| Crystal | Case | Method | Lattice parameter along the a axis [Å] | Unit cell dimension c [Å] | avg. dopant–NN distance (4 neighbors) [Å] | Volumetric strain based on volume per atom [%] |
|---|---|---|---|---|---|---|
| chalcopyrite copper aluminum ditelluride | Mo-for-Al substitution, sublattice concentration 1/8 | r2SCAN meta-GGA | 6.038 | 12.03 | 2.645 | 0.085 |